We ran r²SCAN on LaY2Ag6 (space group P6/mmm, #191) and found that its mean La Bader volume is 22.6 Å³, its mean Y Bader volume is 17.2 Å³ and its mean Ag Bader volume is 24.8 Å³. We ran r²SCAN+rVV10 on K3LiNp2Te6 (space group C2/m) and found that its mean K Bader volume is 22.4 Å³, its mean Li Bader volume is 4.6 Å³, its mean Np Bader volume is 22.4 Å³ and its mean Te Bader volume is 50.7 Å³. When α-SrCr2O4 is calculated with r²SCAN+U, the mean Sr Bader volume is 18.1 Å³, the mean Cr Bader volume is 7.7 Å³ and the mean O Bader volume is 13.6 Å³. When Ba3U2NpO9 (space group P-3m1, #164) is calculated with r²SCAN+U, the mean Ba Bader volume is 25.7 Å³, the mean U Bader volume is 16.4 Å³, the mean Np Bader volume is 15.9 Å³ and the mean O Bader volume is 15.6 Å³. We ran r²SCAN on LuCu4Al (space group Cmmm, #65) and found that its mean Lu Bader volume is 14.9 Å³, its mean Cu Bader volume is 15.9 Å³ and its mean Al Bader volume is 9.4 Å³. When Nd2NiB10 (space group Pbam, #55) is calculated with r²SCAN, the mean Nd Bader volume is 17.1 Å³, the mean Ni Bader volume is 11.2 Å³ and the mean B Bader volume is 8.7 Å³. When Ag3AuO2 (space group R-3m) is calculated with r²SCAN, the mean Ag Bader volume is 20.1 Å³, the mean Au Bader volume is 24.6 Å³ and the mean O Bader volume is 10.9 Å³. When NaAlF4 (space group Cmcm, #63) is calculated with r²SCAN, the mean Na Bader volume is 8.5 Å³, the mean Al Bader volume is 3.0 Å³ and the mean F Bader volume is 14.6 Å³.